Simulation summary

Q: What does r²SCAN give for CrRuRh2 [I4/mmm]?
A: The small-sphere absorption in water over the 400–700 nm range is 7.8 μm²/μm³ and the small-sphere absorption in water over the 700–1350 nm range is 1.9 μm²/μm³.

Task: estimate the r²SCAN result for TiTaCuAu [P4mm].
Answer: small-sphere absorption in water over the 400–700 nm range 11 μm²/μm³ and small-sphere absorption in water over the 700–1350 nm range 4.2 μm²/μm³

Q: What does r²SCAN give for ScHf5Zr3 [P63/mcm]?
A: The small-sphere absorption in water over the 400–700 nm range is 11 μm²/μm³ and the small-sphere absorption in water over the 700–1350 nm range is 5.1 μm²/μm³.

Task: estimate the r²SCAN result for Sc2RhGe3 [Cm].
Answer: small-sphere absorption in water over the 400–700 nm range 13 μm²/μm³ and small-sphere absorption in water over the 700–1350 nm range 4.6 μm²/μm³

Q: What does r²SCAN give for AuAs2 [Pnnm]?
A: The small-sphere absorption in water over the 400–700 nm range is 13 μm²/μm³ and the small-sphere absorption in water over the 700–1350 nm range is 5.3 μm²/μm³.

Q: What does r²SCAN give for ScNi3Al2 [P6/mmm]?
A: The small-sphere absorption in water over the 400–700 nm range is 21 μm²/μm³ and the small-sphere absorption in water over the 700–1350 nm range is 4.8 μm²/μm³.

Task: estimate the r²SCAN result for SrCu2Ga3 [P6/mmm].
Answer: small-sphere absorption in water over the 400–700 nm range 19 μm²/μm³ and small-sphere absorption in water over the 700–1350 nm range 3.7 μm²/μm³

Q: What does r²SCAN give for Sr2TaIr4Ge3 [P-4m2]?
A: The small-sphere absorption in water over the 400–700 nm range is 14 μm²/μm³ and the small-sphere absorption in water over the 700–1350 nm range is 5.1 μm²/μm³.

Task: estimate the r²SCAN result for MgCuGa [Imma].
Answer: small-sphere absorption in water over the 400–700 nm range 10 μm²/μm³ and small-sphere absorption in water over the 700–1350 nm range 2.6 μm²/μm³

Task: estimate the r²SCAN result for Ca2RhIr4B4 [Fmmm].
Answer: small-sphere absorption in water over the 400–700 nm range 16 μm²/μm³ and small-sphere absorption in water over the 700–1350 nm range 4.9 μm²/μm³

Q: What does r²SCAN give for BaGa4 [I4/mmm]?
A: The small-sphere absorption in water over the 400–700 nm range is 11 μm²/μm³ and the small-sphere absorption in water over the 700–1350 nm range is 4.7 μm²/μm³.

Task: estimate the r²SCAN result for V2CrAl [P4/mmm].
Answer: small-sphere absorption in water over the 400–700 nm range 7.9 μm²/μm³ and small-sphere absorption in water over the 700–1350 nm range 2.9 μm²/μm³

Q: What does r²SCAN give for AgO [P4_2/mmc]?
A: The small-sphere absorption in water over the 400–700 nm range is 9.9 μm²/μm³ and the small-sphere absorption in water over the 700–1350 nm range is 27 μm²/μm³.

Task: estimate the r²SCAN result for Ta2WRh [P4/mmm].
Answer: small-sphere absorption in water over the 400–700 nm range 11 μm²/μm³ and small-sphere absorption in water over the 700–1350 nm range 3.7 μm²/μm³

Q: What does r²SCAN give for Rh3In2Sn2 [R-3m]?
A: The small-sphere absorption in water over the 400–700 nm range is 18 μm²/μm³ and the small-sphere absorption in water over the 700–1350 nm range is 5.0 μm²/μm³.

Q: What does r²SCAN give for Zr2GaC MAX phase?
A: The small-sphere absorption in water over the 400–700 nm range is 15 μm²/μm³ and the small-sphere absorption in water over the 700–1350 nm range is 5.8 μm²/μm³.

Task: estimate the r²SCAN result for CaCuAs2 [Cmcm].
Answer: small-sphere absorption in water over the 400–700 nm range 19 μm²/μm³ and small-sphere absorption in water over the 700–1350 nm range 5.4 μm²/μm³

Q: What does r²SCAN give for LuCu3Al2 [Cmmm]?
A: The small-sphere absorption in water over the 400–700 nm range is 19 μm²/μm³ and the small-sphere absorption in water over the 700–1350 nm range is 6.8 μm²/μm³.

Task: estimate the r²SCAN result for LaYSeS [R3m].
Answer: small-sphere absorption in water over the 400–700 nm range 44 μm²/μm³ and small-sphere absorption in water over the 700–1350 nm range 7.4 μm²/μm³

Q: What does r²SCAN give for Mg2PdAl3 [R-3m]?
A: The small-sphere absorption in water over the 400–700 nm range is 11 μm²/μm³ and the small-sphere absorption in water over the 700–1350 nm range is 3.1 μm²/μm³.

Task: estimate the r²SCAN result for Sc4Pt2Al [R-3m].
Answer: small-sphere absorption in water over the 400–700 nm range 18 μm²/μm³ and small-sphere absorption in water over the 700–1350 nm range 6.8 μm²/μm³

Task: estimate the r²SCAN result for SrPt4B [P6/mmm].
Answer: small-sphere absorption in water over the 400–700 nm range 17 μm²/μm³ and small-sphere absorption in water over the 700–1350 nm range 4.8 μm²/μm³

Task: estimate the r²SCAN result for Ni5RuZn6 [Cmmm].
Answer: small-sphere absorption in water over the 400–700 nm range 22 μm²/μm³ and small-sphere absorption in water over the 700–1350 nm range 5.2 μm²/μm³

Task: estimate the r²SCAN result for ScNiZn11 [C2/m].
Answer: small-sphere absorption in water over the 400–700 nm range 11 μm²/μm³ and small-sphere absorption in water over the 700–1350 nm range 4.7 μm²/μm³

Q: What does r²SCAN give for ScRuRhGe [F-43m]?
A: The small-sphere absorption in water over the 400–700 nm range is 11 μm²/μm³ and the small-sphere absorption in water over the 700–1350 nm range is 3.3 μm²/μm³.

Task: estimate the r²SCAN result for Sr3Ni2Ga3 [C2/m].
Answer: small-sphere absorption in water over the 400–700 nm range 30 μm²/μm³ and small-sphere absorption in water over the 700–1350 nm range 6.4 μm²/μm³

Q: What does r²SCAN give for La2YAg6 [P6/mmm]?
A: The small-sphere absorption in water over the 400–700 nm range is 34 μm²/μm³ and the small-sphere absorption in water over the 700–1350 nm range is 3.9 μm²/μm³.

Task: estimate the r²SCAN result for T2-V5SiB2.
Answer: small-sphere absorption in water over the 400–700 nm range 12 μm²/μm³ and small-sphere absorption in water over the 700–1350 nm range 4.4 μm²/μm³

Task: estimate the r²SCAN result for SrPdGe2Si [I4mm].
Answer: small-sphere absorption in water over the 400–700 nm range 15 μm²/μm³ and small-sphere absorption in water over the 700–1350 nm range 6.4 μm²/μm³

Task: estimate the r²SCAN result for Cu3MnS4 [I-42m].
Answer: small-sphere absorption in water over the 400–700 nm range 14 μm²/μm³ and small-sphere absorption in water over the 700–1350 nm range 30 μm²/μm³

Q: What does r²SCAN give for Rh5Ir2Zn [I4/mmm]?
A: The small-sphere absorption in water over the 400–700 nm range is 8.0 μm²/μm³ and the small-sphere absorption in water over the 700–1350 nm range is 1.7 μm²/μm³.

Task: estimate the r²SCAN result for Cu6Ga2Al [C2/m].
Answer: small-sphere absorption in water over the 400–700 nm range 18 μm²/μm³ and small-sphere absorption in water over the 700–1350 nm range 3.1 μm²/μm³